Simulation summary

According to r2SCAN+U with the gap of HSE06, with independent particles, Li4Co3Sn3Sb2O16 [Cm] (gap: HSE06, wavelength: 193, period: 100, width: 30, height: 150) has a film RI at 193 nm of 2.11 and a film k at 193 nm of 0.50.